GaCu2Zr [P63/mmc], niobium at the zirconium position (Nb_Zr), 1 in 8 by BEEF-vdW → density of states within about 0.4 eV of the Fermi energy 0.441 states/eV per atom
UScS3 [Cmcm] by r2SCAN → density of states within about 0.4 eV of the Fermi energy 0.391 states/eV per atom, spin polarization P close to the Fermi level 74.28 %, largest local spin magnetic moment μ_spin 2.456 Bohr magnetons
Pd8MgCa3 [R3m], hafnium at the calcium position (Hf_Ca) (next to 3 Ca, 1 Mg and 12 Pd), 1 in 12 by HSE06 → density of states within about 0.4 eV of the Fermi energy 0.413 states/eV per atom
HfZr4CN4 [I4mm] by r2SCAN (remark: doubtful) → density of states within about 0.4 eV of the Fermi energy 0.273 states/eV per atom
GaNiPdSc [F-43m], hafnium at the scandium position (Hf_Sc), 1 in 8 by TASK → density of states within about 0.4 eV of the Fermi energy 0.518 states/eV per atom
Co5Ru4NbTa2 [Pm], neutral vacancy on the tantalum sublattice (V_Ta) (next to 6 Co and 6 Ru), 24-atom cell by r2SCAN → density of states within about 0.4 eV of the Fermi energy 1.208 states/eV per atom
Pt2Ca5 [C2/c] by HSE06 → density of states within about 0.4 eV of the Fermi energy 0.438 states/eV per atom
L12 Ni3Mn by r2SCAN → density of states within about 0.4 eV of the Fermi energy 0.647 states/eV per atom, spin polarization P close to the Fermi level -25.71 %, largest local spin magnetic moment μ_spin 3.621 Bohr magnetons [experiment: ordered moment = 3.18 μB (powder, for Mn, ordered, W = 0.905, neutron diffraction)]
Ta2Pd [P4/nmm], neutral Ta vacancy (next to 1 Pd and 13 Ta), 24-atom cell by PBEsol → density of states within about 0.4 eV of the Fermi energy 0.788 states/eV per atom
ZnRhRuV [F-43m], molybdenum at the vanadium position (Mo_V), 1 in 8 by mBEEF → density of states within about 0.4 eV of the Fermi energy 0.769 states/eV per atom
IrMg3Ca2 [P63/mmc], lanthanum at the calcium position (La_Ca), 1 in 12 by HSE06 → density of states within about 0.4 eV of the Fermi energy 0.501 states/eV per atom
CuScMg2 [P4mm] by rev-vdW-DF2 → density of states within about 0.4 eV of the Fermi energy 0.664 states/eV per atom